amorphous In-Ga oxide (In:Ga = 1:5), Ga atom (bonded to 4 O; 3.04 Å from the defect) at an O vacancy (charge 0; the missing O was bonded to 1 In and 2 Ga; nearest metals Ga at 1.6 Å, Ga at 2.1 Å, In at 2.2 Å, Ga at 3.0 Å and Ga at 3.3 Å) by HSE06 on r2SCAN geometries (remark: such values missed their lab check; a learned potential made the glass) => quadrupole coupling C_Q of ⁷¹Ga -16.3 MHz